First-principles data

At the HSE06 hybrid DFT level, Ga₆AlInAs₇Sb (space group Cm) shows a computed direct band gap of 1.042 eV. According to r2SCAN meta-GGA, CuTi₄Al₅ (space group P4/mmm) (+2.25% shear strain between [001] and [110]) has a D(E) averaged from about 0.2 eV below to about 0.2 eV above E_F of 0.654 states/eV per atom, a strain energy of 3.021 meV per atom and a shear stress of 2.787 GPa.